Calculations on CuCr3O8 (C2/m) with r²SCAN+U yield an isochoric specific heat at 298 K of 0.624 J/(g K).
Calculations on electrons in chalcopyrite BeSiN2 (I-42d) with HSE06 + spin-orbit coupling yield a Seebeck coefficient at 600 K (doping 1e+18 per cm³) of -515 μV/K, a Seebeck coefficient at 600 K (doping 1e+19 per cm³) of -323 μV/K and a Seebeck coefficient at 600 K (doping 1e+20 per cm³) of -160 μV/K.
Calculations on KCrF3 (C2/m) with r²SCAN+U yield a mean on site force constant (K) of 34 N/m, a mean on site force constant (Cr) of 251 N/m and a mean on site force constant (F) of 88 N/m.
Calculations on Ti 2p3/2 core electrons in orthorhombic perovskite BaTiO3 with HSE06 hybrid DFT yield a binding energy from the valence band top of 455.36 eV.
Calculations on CaMgP2O7 (P-1) (evaluated at temperature T = 600 K) with r2SCAN meta-GGA yield a frequency below which heat is carried (50%) of 85 cm-1 and a frequency below which heat is carried (90%) of 568 cm-1.
With r2SCAN meta-GGA, we obtain for Cs3B6H12S4Br (P63mc) a largest Pockels coefficient of 0.46 pm/V, a largest n3r of 2.30 pm/V and a largest n3r over the permittivity along the field of 0.44 pm/V.
With HSE06 + spin-orbit coupling, we obtain for p-type conduction in ordered GeTe0.25Se0.75 (Pmn21) a highest power factor over relaxation time (300 K) of 21 ×10¹⁰ W/(m K² s), a highest power factor over relaxation time (600 K) of 63 ×10¹⁰ W/(m K² s) and a highest power factor over relaxation time (900 K) of 96 ×10¹⁰ W/(m K² s).
With r2SCAN meta-GGA, we obtain for Mg2ZnN2 (C2/m) (remark: without LO-TO splitting) a top optical phonon of 686 cm-1.
With r2SCAN meta-GGA, we obtain for β-LiSn (I41/amd) a phonon-limited resistivity at 300 K of 21.0 μΩ cm. When LiSn (P2/m) is measured, the resistivity is 30.1 μΩ cm (323 K, electrical conductivity).
Calculations on AuCrSnSe3 (Cmcm) (evaluated at temperature T = 300 K) with r2SCAN meta-GGA yield a cubic forces at classical thermal displacements percent of harmonic of 23, a four phonon percent of heat carrying phonons scattering of 14 and a tunnelling percent of conductivity of 4.
Calculations on sulvanite-type Cu3VTe4 (evaluated at temperature T = 600 K) with r²SCAN+rVV10 yield a median free path (heat carriers) of 51 nm, a median speed (heat carriers) of 1.7 km/s and a median lifetime (heat carriers) of 29 ps.
With r2SCAN meta-GGA, we obtain for Bi2(SeO4)(TeO3)2 (C2/c) (remark: without LO-TO splitting) a top optical phonon of 865 cm-1.
Calculations on CB electrons in Cu2MoO4 (Fd-3m) with HSE06 + spin-orbit coupling yield a Seebeck coefficient at 300 K (doping 1e+18 per cm³) of -672 μV/K, a Seebeck coefficient at 300 K (doping 1e+19 per cm³) of -475 μV/K, a Seebeck coefficient at 300 K (doping 1e+20 per cm³) of -285 μV/K and a Seebeck coefficient at 300 K (doping 1e+21 per cm³) of -148 μV/K.
With r2SCAN meta-GGA, we obtain for Sc2C (P-3m1) a rms displacement at 298 K (Sc, c) of 0.076 Å, a rms displacement at 298 K (Sc, perpendicular to c) of 0.076 Å, a rms displacement at 298 K (C, c) of 0.087 Å and a rms displacement at 298 K (C, perpendicular to c) of 0.077 Å.
With r²SCAN+rVV10, we obtain for CuSbS3 (R-3) (evaluated at temperature T = 300 K) a lattice thermal conductivity within one 100 nm grain (a) of 7.8 W/(m K), a lattice thermal conductivity within one 100 nm grain (b) of 7.8 W/(m K) and a lattice thermal conductivity within one 100 nm grain (c) of 1.0 W/(m K).
Calculations on Sr2InRuO6 (P21/c) with r2SCAN meta-GGA yield a vibrational free energy (50 K) of 57 meV/atom, a vibrational free energy (100 K) of 55 meV/atom, a vibrational free energy (200 K) of 44 meV/atom, a vibrational free energy (298 K) of 24 meV/atom, a vibrational free energy (600 K) of -74 meV/atom and a vibrational free energy (1000 K) of -260 meV/atom.
Calculations on BaFe2O4 (Cmc21) with r²SCAN+U yield a thermal pressure at 300 K (a) of 2.0 MPa/K, a thermal pressure at 300 K (b) of 2.0 MPa/K and a thermal pressure at 300 K (c) of 1.9 MPa/K.
Calculations on CoPdPt2O6 (Cmmm) (evaluated at temperature T = 600 K) with r²SCAN+U yield a cubic forces at classical thermal displacements percent of harmonic of 16, a four phonon percent of heat carrying phonons scattering of 15 and a tunnelling percent of conductivity of 2.
With r²SCAN+rVV10, we obtain for K3PS4 (Pnma) an isochoric specific heat at 298 K of 0.647 J/(g K).
With r²SCAN+rVV10 and r²SCAN, we obtain for AgC2O2 (P21/c) a mean longitudinal polar phonon of 31 meV.
Calculations on Ba4RhAuZn2 (P-6m2) with PBEsol + spin-orbit coupling yield a plasma energy of 1.8 eV, a root mean square Fermi speed of 0.34 ×10⁶ m/s, a coupling weighted logarithmic mean phonon energy of 7.3 meV, a coupling weighted root mean square phonon energy of 9.8 meV, a lambda times mean square phonon energy of 16 meV² and a phonon energy below which half of lambda lies of 7.7 meV.
With r²SCAN + spin-orbit coupling, we obtain for p-type conduction in Sr2MgH6 (P-3m1) a Seebeck coefficient at 300 K (doping 1e+18 per cm³) of 610 μV/K, a Seebeck coefficient at 300 K (doping 1e+19 per cm³) of 413 μV/K, a Seebeck coefficient at 300 K (doping 1e+20 per cm³) of 222 μV/K and a Seebeck coefficient at 300 K (doping 1e+21 per cm³) of 58 μV/K.
With HSE06 + spin-orbit coupling, we obtain for IrS2 (Pnma) a undoped conductivity over relaxation time (b, 600 K) of 0.00025 ×10¹⁸ per Ω m s and a undoped conductivity over relaxation time (b, 900 K) of 0.016 ×10¹⁸ per Ω m s.
With HSE06 + spin-orbit coupling, we obtain for holes in Na2TeO3 (P21/c) a Seebeck coefficient at 600 K (doping 1e+18 per cm³) of 638 μV/K, a Seebeck coefficient at 600 K (doping 1e+19 per cm³) of 440 μV/K, a Seebeck coefficient at 600 K (doping 1e+20 per cm³) of 246 μV/K and a Seebeck coefficient at 600 K (doping 1e+21 per cm³) of 78 μV/K.